Simulation summary

At the r2SCAN shifted to the HSE06 gap level, orthorhombic Au1 La1 S2 (space group #57) shows an index of refraction along a at a wavelength of 589 nm of 3.06, a RI at 589 nm (along b) of 3.09 and a c-axis refractive index at 589 nm of 3.45.
According to r2SCAN shifted to the HSE06 gap, orthorhombic Ag1 Hf1 In1 S3 (space group #63) has an index of refraction along a at a wavelength of 589 nm of 3.31, a RI at 589 nm (along b) of 3.87 and a c-axis refractive index at 589 nm of 3.59.